DFT results

At the r2SCAN on r2SCAN+rVV10 geometries level, an O atom (in C9H17HfN2O3; bonded to 2 O) of the adsorbed product of the step O-Hf(C5H5)(NMe2)2* + O3 → O-Hf(NMe2)2(C5H5O3)* (earlier: HfCp(NMe2)3 binds at O-H and loses NMe2 as HNMe2) on hydroxylated m-HfO₂(-111) with terminal and bridging OH coverages of 2.3 and 2.3 nm⁻² (adsorbate coverage of 0.76 per nm²) (remark: the product may have lower forms; less sure, as electrons probably drifted into a level that the hole pulls down) shows a final-state partial charge on O from Bader analysis, including the charge of the core hole of 0.04 e and a Bader electrons gained by the adsorbate upon core-hole creation (overestimates the charge transfer) of 0.15.
According to r2SCAN on r2SCAN+rVV10 geometries, a surface O atom (bonded to Si, and to Si of the adsorbate; 0.4 Å below the adsorbate-free surface's top heavy atom) beside the adsorbed product of the step O-H* + SiMe3(OMe) → O-SiMe2(OMe)* + CH4 on amorphous SiO2 with 4.1 OH per nm² (coverage 0.69 per nm²) (remark: one small patch, and a learned potential made the glass; the surface is metastable, as it has a lower form; the product may have lower forms) has a ground-state QTAIM charge of O of -1.63 e and a final-state partial charge on O from Bader analysis, including the charge of the core hole of -0.90 e.
At the r2SCAN on r2SCAN+rVV10 geometries level, an O atom (bonded to C and Ti) of intact adsorbed Ti(OiPr)4 on clean α-Al₂O₃(0001) slab (adsorbate coverage of 0.73 per nm²) shows a ground-state QTAIM charge of O of -1.09 e, a final-state partial charge on O from Bader analysis, including the charge of the core hole of -0.69 e and a Bader electrons gained by the adsorbate upon core-hole creation (overestimates the charge transfer) of 0.28.